First-principles data

When C on Si's site with added F near the interface of nitrided SiO2 on the polar faces of 4H-SiC (d = 3.2 Å into 4H-SiC, interface 1, 4H-SiC (0001) (Si face)/nitrided SiO2) is calculated with DFT (r2SCAN) (remark: one site in one model; the passivant doesn't stay bonded at the defect; the same calculation in HSE06 missed its lab check), the defect level (+1/0) above EV of 4H-SiC is 0.49 eV.